DFT results

At the HSE06 level, the tetragonal Ti<sub>5</sub>Zn<sub>2</sub>Al(100) surface in I4/mmm, #139 (slab thickness = 7.9 Å) (remark: doubtful: it includes the strain energy of another functional's geometry) shows a surface energy of 1.88 J m⁻².